{"formula": "Ba2Au4Ga3Sb", "sg": "P-4m2", "xc": "r²SCAN", "barium 5p occupation number per atom": 6.0, "DOS-weighted average of E − E_F over occupied Ba 5p states [eV]": -13.76, "gold 5d occupation number per atom": 9.6, "DOS-weighted average of E − E_F over occupied Au 5d states [eV]": -4.96, "gallium 4s occupation number per atom": 1.6, "DOS-weighted average of E − E_F over occupied Ga 4s states [eV]": -6.14}
{"formula": "C6H16Cl2N2O3", "sg": "P2_1", "xc": "r2SCAN+rVV10", "average electron effective mass [m₀]": 1.10}
{"formula": "Gd3CBr5", "sg": "P-1", "xc": "r2SCAN+rVV10", "bromine 4p occupation number per atom": 5.3, "barycentre of the filled part of the Br 4p band referenced to the valence band edge E_v [eV]": -5.06}
{"formula": "ScZr", "sg": "Pmmn", "xc": "r²SCAN", "EFG tensor eigenvalue V_zz for Sc [×10²¹ V/m²]": 2.81, "EFG asymmetry parameter η at the Sc site": 0.91, "size of the Sc NMR quadrupolar coupling C_Q [MHz]": 15.0, "highest ν_NQR(Sc) [MHz]": 2.92, "EFG tensor eigenvalue V_zz for Zr [×10²¹ V/m²]": 5.73, "EFG asymmetry parameter η at the Zr site": 0.54}